{"compound": "zinc-blende GaP", "space_group": "F-43m", "system": "Si on Ga's site next to a vacancy of Ga, charge +1, spin 3/2, about Cs symmetry, nucleus: P with 4 Ga at 2.36 to 2.37 Å, 6.7 Å from the atom with the most spin, mean of 2 alike", "method": "HSE06", "remark": "the ground state is unsure; the isotropic part lacks core polarization", "³¹P principal hyperfine coupling constant (smallest in magnitude) [MHz]": 6.79, "middle principal phosphorus-31 HFC value by magnitude [MHz]": 7.15, "³¹P principal hyperfine coupling constant (largest in magnitude) [MHz]": 25.6}